DFT results

an O vacancy near the interface between monoclinic HfO<sub>2</sub>(001) and amorphous SiO<sub>2</sub>, HfO<sub>2</sub> on top (a-SiO<sub>2</sub> side, 0.6 Å from interface 1, local coordination 1 Hf + 1 Si) was studied in HSE06 (remark: one site in one model; a metastable level; this method missed its lab check), where its +2/+1 transition energy with respect to the valence-band top of monoclinic HfO<sub>2</sub> equals 4.87 eV, its ε(+2/+1) below the conduction band minimum of monoclinic HfO<sub>2</sub> equals 0.81 eV, its thermodynamic transition level ε(+2/+1) relative to the valence band maximum of amorphous SiO<sub>2</sub> equals 5.41 eV, its (+2/+1) charge transition level below the CBM of amorphous SiO<sub>2</sub> equals 2.06 eV, its +1/0 transition energy with respect to the valence-band top of monoclinic HfO<sub>2</sub> equals 3.39 eV and its ε(+1/0) below the conduction band minimum of monoclinic HfO<sub>2</sub> equals 2.30 eV.